Calculated properties

According to PET-OMat-S (machine-learned potential), Pt$_{5}$Al$_{3}$ (Cmmm, No. 65) has a K$_{0}$ of 197 GPa.